Simulation summary

trigonal SnPt3S2Se6 [P3m1, No. 156] by r²SCAN+D3(BJ) -> lattice parameter a 3.708 Å, c 21.78 Å